Simulation summary

With HSE06, we obtain for an Ir-on-Pt substitution in L12 Pt3Mn [Pm-3m] (Ir doping level: 4.17%) a DOS within ~0.4 eV of E_F of 0.501 states/eV per atom, a spin polarization ratio near the Fermi energy of 8.84 %, a net μ_spin per cell of 39.18 μB and a maximum spin magnetic moment on a single atom of 4.308 μB.